DFT results

## BaCa3Pd (P63/mmc)
optB88-vdW results
remark: doubtful: it includes the strain energy of another functional's geometry
formation energy: -0.3 eV/atom

## FeCuO (P4/nmm), sheet, 1 layer
rVV10 results
remark: not the ground state
formation energy: -0.4 eV/atom

## TaRh2Zn (I4/mmm)
r2SCAN+SOC results
formation energy: -0.7 eV/atom

## Pb₆Se₃STe₂ (C2)
r2SCAN meta-GGA results
formation energy: -0.6 eV/atom

## HfZr4CN4 (Imm2)
PET-OMAD-S (machine-learned potential) results
formation energy: -1.8 eV/atom

## HfPtSi (Pnma)
r2SCAN meta-GGA results
formation energy: -1.2 eV/atom

## Cs₂TcBr₄I₂ (I4/mmm)
r2SCAN+SOC results
remark: doubtful: it includes the strain energy of another functional's geometry
formation energy: -1.2 eV/atom

## Rh4Cu (I4/m)
MACE-MPA-0 (machine-learned potential) results
formation energy: 0.0 eV/atom

## Co4GaSe8 (F-43m)
r2SCAN+rVV10 results
formation energy: -0.4 eV/atom

## Ni₈B₃C (P422)
DFT-LDA results
remark: doubtful: it includes the strain energy of another functional's geometry
formation energy: -0.2 eV/atom

## TiSn2TaSe5S3 (Pm)
rev-vdW-DF2 results
formation energy: -0.7 eV/atom

## HfTiS4 (C2/m), sheet, 1 layer
r2SCAN+rVV10 results
formation energy: -1.7 eV/atom

## Sn₃Ge₂Si₇ (Cm)
PET-OMat-S (machine-learned potential) results
formation energy: 0.1 eV/atom

## RbUAuTe₃ (Cmcm)
DFT (PBEsol) results
formation energy: -0.6 eV/atom

## ordered HfS₁.₅Se₀.₅ (P2₁/m)
r2SCAN+D3(BJ) results
formation energy: -1.8 eV/atom

## In₂S₂Se (C2/c)
TM results
remark: doubtful: it includes the strain energy of another functional's geometry
formation energy: -0.6 eV/atom

## Mg₈LaAg₄ (I4/mmm)
PBEsol+D3(BJ) results
remark: doubtful: it includes the strain energy of another functional's geometry
formation energy: -0.2 eV/atom

## Ta₄Nb₅ (I4/mmm)
r2SCAN meta-GGA results
formation energy: 0.0 eV/atom

## Ti12CO3N2 (Cmm2)
MACE-MPA-0 (machine-learned potential) results
formation energy: -1.5 eV/atom

## VNbO4 (Pmma)
DFT (PBEsol) results
formation energy: -2.4 eV/atom

## Co₃Ni (I4/mmm)
HSE06 hybrid DFT results
remark: doubtful: it includes the strain energy of another functional's geometry
formation energy: -0.1 eV/atom

## Ta₃V₈Au (P3m1)
r2SCAN meta-GGA results
formation energy: -0.1 eV/atom

## OsTlO₃ (R-3)
DFT (PBEsol) results
formation energy: -0.9 eV/atom

## Co4P4TeSe3 (Pc)
WC results
remark: doubtful: it includes the strain energy of another functional's geometry
formation energy: -0.4 eV/atom

## ordered PbSn₂S₁.₅Se₁.₅ (P2/m)
PET-OMat-S (machine-learned potential) results
formation energy: -0.5 eV/atom